Simulation summary

transition-state theory on optB88-vdW//r2SCAN+rVV10 run on bare tungsten(110), tetrakis(ethylmethylamido)hafnium adsorbed on a full inhibitor layer of bis(dimethylamino)dimethylsilane (bound by SiMe2(NMe2)2 → SiC4H12N* + C2H6N*; 1.3 per nm²), less one molecule per cell,, 1.48 nm² cell, gas at 10 Pa (remark: not checked against measurements; with estimated vibrations) finished: log10 of the equilibrium fractional coverage by the intact molecule, ignoring reactions (250 °C) = -1.3
rev-vdW-DF2 run on F_Zr defect 1.1 Å beneath the Si-terminated (021) surface of ZrSi2, axes c < a < b, F relaxes off the site (remark: this method missed its lab check on pure metals; metastable, as the impurity lies over 1 eV lower away from the site) finished: substitution energy (F taken from gaseous HF minus ½ H2, Zr returned to solid Zr) = 4.20 eV, segregation energy (from the like site 4.6 Å deep, negative if this site is favored) = -0.32 eV
r2SCAN+rVV10 run on adatom-reconstructed clean Si(111)-2×2, neutral In atom on Si's site, 1.54 nm² cell (remark: this method missed its lab check; the reference has a trapped carrier, so it depends on that one's depth) finished: segregation energy from the sixth atomic layer to an adatom's place (negative if favourable) = -1.92 eV, segregation energy from the sixth atomic layer to the top atomic layer (a site that bears an adatom) (negative if favourable) = -1.27 eV, segregation energy from the sixth atomic layer to the top atomic layer (a threefold site) (negative if favourable) = -0.82 eV, segregation energy from the sixth atomic layer to the second atomic layer (negative if favourable) = -0.68 eV, segregation energy from the sixth atomic layer to the third atomic layer (negative if favourable) = -0.49 eV
r2SCAN+rVV10 run on orthorhombic Pca2_1 ZrO2 with La and Gd on 6.25% and 6.25% of the cation sites and compensating V_O on 3.12% of the O sites, stress-free, one quasi-random Zr28La2Gd2O62 cell (remark: not checked against measurements; the polar phase is strongly distorted) finished: lattice constant a = 5.269 Å, lattice constant b = 5.135 Å, lattice constant c = 5.170 Å
r2SCAN+rVV10 run on MoOCl4 adsorbed on silicon (100)-(2×1) terminated with one H per dimer atom, coverage 0.85 per nm², intact (remark: not checked against measurements; partly dissociated, with a bond stretched by over 18%; at best metastable, as a reacted form is lower in r2SCAN+rVV10; a bond of the surface opens) finished: adsorption energy (negative if bound) = -1.28 eV
rev-vdW-DF2//r2SCAN+rVV10 run on β-ZrF4(100) plus one ZrF4 formula unit, reaction ZrCl4* → ZrCl4(g) at the added Zr atom (originally bonded to 6 F), 1.54 nm² cell (remark: not checked against measurements; a state may be metastable) finished: desorption energy of the etch product = 1.02 eV
r2SCAN+rVV10 run on a free-standing (101) film of 3 cation layers cut from tetragonal (P42/nmc) HfO2, indexed on a 3.6 × 3.6 × 5.2 Å cell, with 4 × (O replaced by 2 F) on each face per 45 Å² cell (remark: not checked against measurements; it may have no barrier to the lower form; only metastable) finished: surface stress along the cell's 7.13 Å edge (positive if tensile) = -3.25 N/m, surface stress perpendicular to the cell's 7.13 Å edge (positive if tensile) = -3.17 N/m, magnitude of the shear surface stress along the cell's 7.13 Å edge = 0.02 N/m
HSE06 on r2SCAN geometries run on amorphous InGaO_x (In/Ga = 3/1), O atom (bonded to 3 In and 1 Ga; 3.46 Å from the defect) at interstitial H (charge +1; as a hydroxyl; nearest metals In at 2.6 Å, In at 2.7 Å, In at 2.8 Å, In at 2.9 Å and In at 3.0 Å) (remark: such values missed their lab check; a learned potential made the glass; includes a lasting rearrangement of the glass) finished: quadrupole coupling C_Q of ¹⁷O = 1.78 MHz
r2SCAN run on AlN (P63mc), Frank–Shockley partial, Burgers vector 1/6⟨2-203⟩, line along ⟨11-20⟩, fault plane (0001), lowest core structure found, dipole array with cores 16 Å apart (remark: not checked against measurements) finished: shortest Al-N bond (at the Al core) = 1.82 Å, longest Al-N bond (at the Al core) = 2.11 Å, Al-Al bond length (at the Al core) = 2.55 Å
HISS run on O_i in a-In-Zn-O (In:Zn = 5:1), at a site where it rests at charge 0 as a peroxide ion, with O bonded to Zn at 1.95 Å, In at 2.36 Å, and O bonded to Zn at 2.12 Å, In at 2.15 Å, Fermi level at the conduction band minimum, against ½O2 (remark: a learned potential made the glass; not checked against measurements, and a related check on crystals missed; a single hole may be bound too weakly; one site in one model) finished: formation energy (charge -1) = 0.48 eV
r2SCAN+rVV10 run on a shorted capacitor of wurtzite Al0.67Sc0.33N (0001) between Al-ended CoAl(001) electrodes, 8 cation planes thick, ordered alloy with zigzag chains of the rarer cation, CsCl-type CoAl strained to fit the film, abrupt single-domain model (remark: the same calculation in HSE06 missed its lab check; sensitive to spin) finished: electron barrier (interface that the polarization points away from) = 0.63 eV, electron barrier (interface that the polarization points toward) = 1.54 eV, hole barrier (interface that the polarization points away from) = 2.76 eV, hole barrier (interface that the polarization points toward) = 1.85 eV
harmonic transition-state theory on rev-vdW-DF2 run on the reaction IrF2* → IrF* + F* on Al/Ir-terminated IrAl(110) (remark: this method missed its lab check on barriers; the surface itself rearranges) finished: log10 of the forward rate constant in s⁻¹ (200 °C) = 7.8, log10 of the forward rate constant in s⁻¹ (300 °C) = 8.7, log10 of the forward rate constant in s⁻¹ (400 °C) = 9.4, log10 of the backward rate constant in s⁻¹ (300 °C, per site at unit coverages) = 3.4
r2SCAN-D4//ωB97X-D3(BJ) run on the gas-phase dissociative electron attachment e⁻ + TiF(OH) → TiF + OH⁻ (remark: not checked against measurements) finished: thermochemical threshold energy at 0 K = 3.56 eV
transition-state theory on optB88-vdW//r2SCAN+rVV10 run on bare ruthenium(0001), reaction [C2H3O2]* + MoCl5 → Cl* + [C2H3O2]MoCl4* at a full inhibitor layer of acetic acid (bound by AcOH → C2H3O2* + ½ H2; 7.6 per nm²), less one molecule per cell,, 1.57 nm² cell, gas at 10 Pa (remark: not checked against measurements; from a constrained structure, not a true saddle; the adsorbed precursor is ionized, so this holds only at about one per cell; the top may be a constrained point on the way into the layer; with estimated vibrations) finished: Arrhenius activation energy of the reaction from the adsorbed state (400 °C) = 1.06 eV, log10 of the rate constant of the reaction from the adsorbed state in s⁻¹ (400 °C) = 4.1, log10 of the forward rate per site in s⁻¹, ignoring the reverse reaction (400 °C) = 3.1
RPBE//r2SCAN+rVV10 run on GaF3(01-12) with one added GaF3 unit, reaction Ga* + 3 F* + 2 Hacac(g) → GaF(acac)2(g) + 2 HF(g) at the added Ga atom (originally bonded to 6 F), 2.01 nm² cell (remark: r2SCAN+rVV10 missed its lab check on which materials etch) finished: overall reaction energy per atom removed = 0.50 eV
r2SCAN run on Ga interstitial in a-AlN, charge +1, Fermi level at mid-gap, mean over cells' lowest sites (remark: not checked against measurements; a learned potential made the glass) finished: solution energy (against bulk Ga) = 1.21 eV, solution energy (against a free Ga atom) = -1.63 eV
B3LYP-D4/C-PCM run on attack of HF(aq) that breaks the Si–N bond of Si(NH2)(OH)2-NHSiH3 (a cluster representing silicon nitride), 3 further explicit waters, etchant at 1 mol/L, associative path (remark: this method missed its lab check; probably overstates the barrier, as another protonated group would leave first; ωB97M-V's Si-N barriers are far below those from measured etch rates) finished: Gibbs energy rise at 25 °C (between the two points that set ωB97M-V's barrier) = 54.4 kJ/mol
LAK run on 1T-TiSe2, r2SCAN structure (remark: without dispersion, so weakly bound layers or chains may lie too far apart; it has a gap, or nearly one, in some functional, so may be no metal; the lattice has imaginary phonons at 295 K in one or more functionals) finished: mean Fermi velocity = 3.62 ×10⁵ m/s
transition-state theory on ωB97M-V//r2SCAN+rVV10 run on a-Si3N4 with an areal density of 4.3 per nm² for NH2 and 4.3 per nm² for NH, tetrakis(dimethylamido)hafnium adsorbed on a full inhibitor layer of butanoic acid (bound by nPrCOOH + NH2* → C4H7O2* + NH3; 4.3 per nm²), 1.16 nm² cell, gas at 10 Pa (remark: not checked against measurements; one patch of a glass that a learned potential made; the slab has a lower form; with estimated vibrations) finished: log10 of the equilibrium fractional coverage by the intact molecule, ignoring reactions (250 °C) = -8.3
r2SCAN with semicore states run on amorphous oxide with a metal composition of In:Ga:Zn = 2:1:3, Zn atom (bonded to 4 O at 1.93 to 2.05 Å), defect-free, quenched sample 2 (remark: such values missed their lab check; a learned potential made the glass) finished: quadrupole coupling C_Q of ⁶⁷Zn = 9.5 MHz
HSE06 run on O_i in a-In-Zn-O (In:Zn = 1:1), at a site where it rests at charge 0 as a peroxide ion, with O bonded to Zn at 1.98 Å, Zn at 2.10 Å, In at 2.62 Å, and O bonded to Zn at 2.03 Å, In at 2.11 Å (remark: a learned potential made the glass; not checked against measurements, and a related check on crystals missed; one site in one model) finished: transition level above valence band (0/-2) = 1.38 eV
PBEsol run on rock salt TiC, B in an interstitial position, in the lowest form on its migration path (remark: not checked against measurements) finished: relaxation volume = 6.9 Å³
HSE06 on r2SCAN geometries run on a-InGaZnO4 (cooling rate 270 K/ps), Zn atom (bonded to 4 O; 2.47 Å from the defect) at an O vacancy holding two H (charge +2; as one H on metal and a hydroxyl; the missing O was bonded to 1 In, 1 Ga and 2 Zn; nearest metals Ga at 1.8 Å, In at 2.1 Å, Zn at 2.4 Å, Zn at 2.5 Å and In at 3.5 Å) (remark: such values missed their lab check; a learned potential made the glass) finished: quadrupole coupling C_Q of ⁶⁷Zn = -21.3 MHz
rev-vdW-DF2 run on reaction Ir(C2H4)2(Cp)* + H* → Ir(C2H4)2* + CpH* on Si-terminated IrSi(011) (axes b < a < c) (remark: this method missed its lab check; an adsorbed state has a lower form, perhaps behind a barrier; the path may rise further; only an estimate, as no saddle converged) finished: activation barrier from the separately adsorbed reactants = 1.17 eV
RPBE on rescaled PBEsol geometries run on CoAl (Pm-3m), free-standing 0.8 nm thick (110) film, 4 atomic layers, with 8.9 F atoms/nm² adsorbed in an ordered layer on the top face (remark: not checked against measurements) finished: adsorption energy per F atom (against ½ F2, negative if bound, without zero-point energy) = -3.40 eV
PBEsol run on amorphous SiO2 with 4.1 Si-CH3 per nm², band of the Si-C stretch of CH3 bonded to Si (mixed with the motion of the slab's own bonds; 4 modes per cell), 1.5 nm² cell (remark: not checked against measurements; one small patch, and a learned potential made the glass; less sure, as it couples to atoms that were held; rough, from few k-points) finished: infrared intensity (per cell, summed over both in-plane directions) = 240 km/mol
optB88-vdW on rev-vdW-DF2 geometries run on bare Cu(100), ordered monolayer of the phosphonic acid C8H19O3P (R-PO(OH)2 → RPO3H* + ½ H2, R = octyl), 3.94 molecules per nm², 1 per cell (remark: not checked against measurements; noisy by about 0.05 eV) finished: work function of the uncoated surface = 4.88 eV
LAK on r2SCAN geometries run on amorphous oxide with a metal composition of In:Ga:Zn = 4:2:3, O atom (bonded to 2 In and 1 Zn; 3.08 Å from the defect) at interstitial H (charge -1; as H on metal; nearest metals In at 1.8 Å, In at 2.0 Å, Ga at 2.8 Å, Zn at 3.3 Å and Zn at 3.4 Å) (remark: such values missed their lab check; a learned potential made the glass; usually not the lowest form at this charge; includes a lasting rearrangement of the glass) finished: quadrupole coupling C_Q of ¹⁷O = 4.24 MHz
PBEsol run on rock-salt phase of Al0.75Sc0.25N containing 8.33 at.% Hf (cation basis) and 8.33 at.% C (anion basis), stress-free, one quasi-random Al32Sc12Hf4C4N44 cell (remark: the same calculation in HSE06 missed its lab check) finished: calculated band gap (counting any defect levels) = 0.86 eV
RPBE//r2SCAN+rVV10 run on fluorinated β-Ga2O3(010) with 11.6 F/nm², reaction Ga* + 3 F* + C2H6(g) → Ga vacancy + GaF2(C2H5)(g) + HF(g) at a top Ga atom (originally bonded to 3 F and 2 O), 1.37 nm² cell (remark: r2SCAN+rVV10 missed its lab check on which materials etch; the surface is metastable, as it has a lower form) finished: overall reaction energy per atom removed = 2.76 eV
B3LYP-D4/C-PCM with no outer waters run on [Al(CHO2)(H2O)5]²⁺ dissolved in water, octahedral, singlet, ligand bound by 1 carboxyl O; ligand, in any protonation state: formate finished: highest harmonic wavenumber = 3805 cm-1
HSE06 on r2SCAN geometries run on P-substituted 4H-SiC (P63mc, dopant concentration 7.6×10²⁰ cm⁻³, 1.56% of C positions), periodic array of neutral dopants, site beside 4 Si (hexagonal), at the undoped r2SCAN lattice, site symmetry 3m, no spin-orbit coupling (remark: not checked against measurements; another form is close in energy, and other methods may prefer it) finished: Fermi level above the conduction band edge (undoped host with as many electrons in jellium) = 0.291 eV